When BaAgSiGe$_{2}$ (I4mm) is calculated with r²SCAN, the computed bandgap energy is 0.00 eV. We ran WC on D03-ordered triiron aluminide ((001) biaxial strain, ε = +1%) and found that its magnetic moment is 1.51 μB/atom. As measured, unstrained Fe3Al (Fm-3m) has a saturation moment per atom of 1.3 μB.